Crystal  Symmetry  System  Functional  Remark  Result
WAsBr  -  2D sheet, strained +0.5% along both in-plane axes  SCAN  -  energy relative to the unstrained structure 0.420 meV atom⁻¹; mean in-plane 2D stress (positive = tensile) 0.633 N/m
PbAl₂HfO₆  I4̄2m  -  HSE06@PBE  -  calculated band gap 3.71 eV
Rb₂VNbO₆  Fm3̄m  -  LDA  -  direction-averaged hole mass mh (harmonic mean) 1.356 m_e
Ge₂Si  P3m1  -  LAK  -  direction-averaged hole mass mh (harmonic mean) 0.141 m_e
HfTiO₄ (hafnium titanate)  P4̄m2  -  MACE-MPA-0 (machine-learned potential)  -  V/N 10.7 Å3/atom
Au2GeS3  Cc  -  PBEsol  doubtful: the gap is so narrow that the bands may be inverted  direction-averaged hole mass mh (harmonic mean) 0.307 m_e
In₂GaAlO₆  Cm  (100)-plane biaxial strain: -1.2%  r²SCAN  -  energy relative to the unstrained structure 2.306 meV atom⁻¹; average in-plane stress (tensile positive) -2.571 GPa
InGa3O6  Cm  -1% uniaxial strain along [001]  PBE  -  lattice constant a 12.65 Å; b 3.163 Å; lattice constant c 6.086 Å; density ρ 5.908 g/cm³; mean NN distance 1.933 Å; d_min(In–first shell) 2.018 Å
MgBe₂N₂  P3̄m1  -  GW (G0W0 from PBE)  -  calculated minimum direct band gap 6.834 eV
Zr₃Ti₃In₂C₂  P4mm  -  SevenNet-l3i5 (machine-learned potential)  -  bulk elastic modulus 139 GPa
Sr₂HfSnO₆  Fm3̄m  -  PBE  without LO-TO splitting  highest-frequency Γ mode without LO–TO splitting 807 cm⁻¹
rock-salt titanium mononitride  Fm3̄m  (001)-plane biaxial strain: -4.5%  revPBE  without LO-TO splitting  highest-frequency Γ mode without LO–TO splitting 640 cm⁻¹
CdZnS2  P3m1  -1% biaxial strain in the (11-20) plane  Stillinger-Weber (force field)  -  energy relative to the unstrained structure 2.121 meV atom⁻¹; average in-plane stress (tensile positive) -1.562 GPa
Sc₂InN₃  P3̄m1  lattice parameters set to Sc₂GaN₃ values  r²SCAN  without LO-TO splitting  highest-frequency Γ mode without LO–TO splitting 706 cm⁻¹
In₂GeSiO₇  Cm  -  LDA  doubtful: it includes the strain energy of another functional's geometry  E_form -2.28 eV atom⁻¹
ScIn₂AlO₆  P6̄m2  -  MACE-MPA-0+D3(BJ) (machine-learned potential)  -  V/N 12.1 Å3/atom